{"formula": "TaWTi2Si4", "sg": "Pmm2", "xc": "DFT (PBEsol)", "atomic volume [Å3/atom]": 14.8}
{"formula": "Zn3STe2", "sg": "C222, no. 21", "xc": "DFT (PBEsol)", "shear sound speed (polycrystalline) [km s⁻¹]": 2.293, "Debye temperature derived from elastic moduli [K]": 270.1}
{"formula": "GaAuTi", "sg": "F-43m, no. 216", "xc": "MS2", "theoretical electronic band gap [eV]": 0.64}
{"formula": "yttrium sulfide fluoride", "sg": "Pnma, no. 62", "case": "(001) biaxial strain, ε = -3%", "xc": "DFT (PBEsol)", "ε(0)": 11.6}
{"formula": "InCu2LaO4", "sg": "P-3m1, no. 164", "case": "(0001) biaxial strain, ε = +1.5%", "xc": "SevenNet-0 (machine-learned potential)", "atomic volume [Å3/atom]": 16.8}
{"formula": "Na2H2ClF3", "sg": "Pm", "case": "+1.5% biaxial strain in the (001) plane", "xc": "HSE06 hybrid DFT", "longest Na–X distance (X = first-shell neighbor) [angstrom]": 2.909, "strain perpendicular to the (001) plane [%]": -0.978}
{"formula": "AlGa3P2N2", "sg": "I4/mmm", "xc": "r2SCAN meta-GGA", "atomic volume [Å3/atom]": 13.1}
{"formula": "CuAuRb2Se2", "sg": "C2/m, no. 12", "case": "+1% uniaxial deformation along [100]", "xc": "HSE06 hybrid DFT", "theoretical electronic band gap [eV]": 2.32}